rev-vdW-DF2 predicts that the band of the O-H stretch of weakly hydrogen-bonded OH bonded to Si (the higher in wavenumber of 2 such; one mode per cell) at the reacting site after the step O-H* + RuCpEt(CO)2 → O-Ru(C5H5)(CO)2* + C2H6 on (101) surface of α-cristobalite SiO₂ with 4.9 Q³ silanols/nm² (simulation cell of 1.6 nm²) (remark: such values missed their lab check in r2SCAN+rVV10; the product may have lower forms) has a harmonic normal-mode frequency of 3693 1/cm.